At the RPBE//rev-vdW-DF2 level, the formation of adsorbed 1,3-cyclohexadiene and O* from cyclo[CH(O)CH2CH2CHCHCH]* on Ru(10-15) (chd: 1,3-cyclohexadiene) shows a transition-state energy relative to the adsorbed reactant of 0.21 eV. At the optB88-vdW//rev-vdW-DF2 level, the elementary step *BO → *B + *O on Mo(321) (remark: the same calculation in rev-vdW-DF2 missed its lab check) shows a transition-state energy relative to the adsorbed reactant of 0.90 eV.